Calculated properties

formula  space group  functional  result
GdBiO4  C2/c  r2SCAN  average electron effective mass 0.38 m_e
LiMgPdF6  P42nm  r2SCAN  absolute value of the nuclear quadrupole coupling constant of magnesium 6.07 MHz; highest zero-field quadrupole resonance frequency of the Mg nuclei 1.69 MHz